Simulation summary

We ran GFN1-xTB (tight binding) on B3PN2 (space group Cmcm, orthorhombic) (remark: doubtful: the cells may differ in a second way, such as a distortion that only some of them made, so their differences needn't come from the stated change) and found that its electron band mass is 0.56 m₀.